Simulation summary

(2×1)-reconstructed Si0.5Ge0.5(100) surface with every dimer atom capped by a single H, after adsorbing 6.5 × 10¹⁴ O atoms/cm², reaction O(g) → O(surface), 1.23 nm² surface cell / rev-vdW-DF2//r2SCAN+rVV10 (remark: r2SCAN+rVV10 missed its lab check on metals; a rebuilt layer, which a real surface needn't reach; one random arrangement of the alloy) / mean differential reaction energy over the range from zero to this coverage -6.73 eV
methylated amorphous SiO2 with 2.8 Si-CH3/nm² and 1.4 OH/nm² (model of SiOCH), hexanethiol adsorbed, in-plane cell area 1.45 nm², pressure of the gas 10 Pa / transition-state theory on HSE06-D3(BJ)//r2SCAN+rVV10 (remark: not checked against measurements; one patch of a glass that a learned potential made; the slab may have a lower form) / log10 of the fractional coverage of physisorbed or chemisorbed intact molecules in equilibrium with the gas at 250 °C, not counting reactions -5.0
isolated He⁰–Se⁰ atom pair, lowest-energy state found, with respect to the isolated atoms / scalar-relativistic MP2 (remark: not checked against measurements) / pair interaction energy at an interatomic distance of 2.2 Å 0.390 eV / pair interaction energy at an interatomic distance of 2.4 Å 0.193 eV / pair interaction energy at an interatomic distance of 2.6 Å 0.091 eV / pair interaction energy at an interatomic distance of 2.8 Å 0.039 eV
clean Si(100)-p(2×2) surface with asymmetric dimers, Al atom (bonded to 3 N, and to Si of the surface) of intact adsorbed Al(NMe2)3, areal coverage of 0.85 per square nanometer / r2SCAN on r2SCAN+rVV10 geometries / atoms-in-molecules (AIM) charge on Al in the ground state 2.26 e / q_Bader(Al) with the core hole (hole charge included) 1.71 e / adsorbate Bader electron gain in the core-hole state (overstates charge transfer) 1.10
In-Ga-Zn oxide (amorphous, 1:3:6 metal atomic ratio), Ga atom (bonded to 4 O; 3.09 Å from the defect) at an O vacancy (charge 0; the missing O was bonded to 2 Ga and 1 Zn; nearest metals Ga at 1.3 Å, Ga at 1.7 Å, Zn at 2.3 Å, Ga at 3.1 Å and Zn at 3.1 Å) / LAK on r2SCAN geometries (remark: such values missed their lab check; a learned potential made the glass) / C_Q(⁷¹Ga) -14.6 MHz
SiH3OC(CH3)(CHC(CH3)(O)) surface species on Mo(321) / optB88-vdW//rev-vdW-DF2 (remark: the same calculation in rev-vdW-DF2 missed its lab check on binding energies; a lower, chelated state may have been missed; some starts fell apart, so it may be short-lived) / harmonic free energy of adsorption at 10 Pa and 200 °C -2.55 eV / harmonic free energy of adsorption at 10 Pa and 300 °C -2.22 eV / harmonic free energy of adsorption at 10 Pa and 400 °C -1.90 eV
O-loss step CH3CCHC(CH2)O* → CH3CCHCCH2* + O* on the ScSi(010) slab (Sc/Si-terminated, bulk cell edges c < a < b) / rev-vdW-DF2 (remark: not checked against measurements; the program warned about an electronic state) / ΔE_rxn (species adsorbed separately) -0.49 eV
ScBr3* + AlH2* → AlH2Br* + ScBr2* on Al3Sc(111) (Al/Sc termination) / harmonic transition-state theory on RPBE//rev-vdW-DF2 / lg(kf/s⁻¹) at 200 °C, site-normalised, unit coverages -1.4 / lg(kf/s⁻¹) at 300 °C, site-normalised, unit coverages 1.0 / lg(kf/s⁻¹) at 400 °C, site-normalised, unit coverages 2.7 / log10 of the reverse rate coefficient in s⁻¹ per surface site at 300 °C, for unit coverages of the reacting species 9.3
O2_S in free-standing monolayer 1T-ZrS2 / r2SCAN+rVV10 (remark: the same atoms are lower as another defect; not checked against measurements) / charge-neutral formation energy with respect to O2 gas and α-sulfur -3.79 eV
gaseous Sb(NH2), name: amidoantimony / ωB97X-D3(BJ) (remark: a ground state's spin is unsure) / energy of zero-point vibrations 0.659 eV
CoSi in P213, #198, freestanding 1.1 nm (100) film, 20 atomic planes, Co/Si-terminated top and bottom, each cut 0.87 Å above the next Co/Si plane, 300 K, J ∥ higher-σ in-plane <100> axis / RPBE on rescaled r2SCAN geometries (remark: not checked against measurements; functionals differ widely on its moments) / ballistic-limit G/W (chemical potential shift Δμ = -0.2 eV) 4.06 G₀/nm / ballistic-limit G/W (chemical potential shift Δμ = -0.1 eV) 4.33 G₀/nm / ballistic-limit G/W (chemical potential shift Δμ = +0.1 eV) 4.27 G₀/nm / ballistic-limit G/W (chemical potential shift Δμ = +0.2 eV) 3.94 G₀/nm
In-Ga-Zn oxide (amorphous, 2:1:2 metal atomic ratio), In atom (neighbours O at 2.17, 2.23, 2.23, 2.26, 2.27, 2.28 and 2.42 Å; nearest metal Ga at 3.07 Å; 4.16 Å from the defect) at an O vacancy (charge +1; the missing O was bonded to 1 In, 1 Ga and 1 Zn; nearest metals Zn at 1.8 Å, In at 1.9 Å, Ga at 2.4 Å, Zn at 3.0 Å and In at 3.3 Å) / LAK on r2SCAN geometries (remark: a learned potential made the glass; this form is never the stable one in HSE06) / local s spin magnetization inside the PAW sphere 0.002 electrons / on-site p spin magnetisation within the PAW radius 0.001 electrons / atomic d spin population ρd within the PAW radius 0.000 electrons
Pb2Y in Cmcm, #63, DFT-r2SCAN optimised structure, c0 < a0 < b0 / r2SCAN meta-GGA / ρ₀λ product along a (constant mean free path approximation) 17.1 ×10⁻¹⁶ Ω m² / ρλ along the b axis at constant λ 19.4 ×10⁻¹⁶ Ω m² / ρλ along the c axis at constant λ 11.5 ×10⁻¹⁶ Ω m² / ρλ product (constant mean free path, from the direction-averaged conductivity) 15.2 ×10⁻¹⁶ Ω m²
rupture of the Si–N linkage of Si(NHSiH3)2F-NHSiH3, a molecular model of silicon nitride, by HF together with acetic acid in aqueous medium, 3 additional explicit water molecules, 1 M preassociated etchant, associative pathway / ωB97M-V/SMD//B3LYP-D4 (remark: this method missed its lab check) / ΔG(separated reactants → reactant complex) at 25 °C 30.9 kJ/mol / Gibbs free energy change at 25 °C from the separated reactants to transition state 1 (Si-F bond-forming step) 45.7 kJ/mol / Gibbs free energy of the first intermediate (adduct) relative to the separated reactants at 25 °C 21.2 kJ/mol / relative free energy at 25 °C of the adduct formed as the second intermediate, with the sum of the isolated reactants set to zero -13.7 kJ/mol / Gibbs free energy change for forming the third intermediate (adduct) from the isolated reactants at 25 °C -16.6 kJ/mol / G_rel of the 3rd TS (Si-N bond-breaking step, T = 25 °C, zero at isolated reactants) 1.2 kJ/mol
2H-WS2 in P63/mmc, interstitial As / HSE06 hybrid DFT (remark: a lower state may be missing; a charge may not be stable; this method missed its lab check) / (+/2+) level relative to the valence band maximum 0.30 eV / (+/2+) level's depth below the conduction band minimum 1.29 eV
the reaction RuCl2(CO)2* → RuCl(CO)2* + Cl* on Al-terminated RuAl(100) / rev-vdW-DF2 (remark: this method puts whole depositions too far uphill) / ΔE_rxn (species adsorbed separately) -0.58 eV